At the transition-state theory on r2SCAN+rVV10 level, the reaction [C4H9S]* + MoO2Cl2 → Cl* + [C4H9S]MoO2Cl* at a full inhibitor layer of butanethiol (bound by BuSH + OH* → C4H9S* + H2O; 3.8 per nm²), less one molecule per cell, on hydroxylated monoclinic HfO₂(1̄11) slab with a terminal OH density of 2.3 nm⁻² and a bridging OH density of 2.3 nm⁻² (1.31 nm² supercell, gas pressure 10 Pa) (remark: not checked against measurements; from a constrained structure, not a true saddle; in the adsorbed product the ligand only bridges to the surface; the product can fall back, so it assumes a further step that takes 1 s; the separated products may be too high; with estimated vibrations) shows a log10 of the net rate per site in s⁻¹, ignoring competing reactions (250 °C) of -1.0, a log10 of the net rate per site in s⁻¹, ignoring competing reactions (400 °C) of -0.8 and a log10 of the net rate per site in s⁻¹, ignoring competing reactions (550 °C) of -2.4.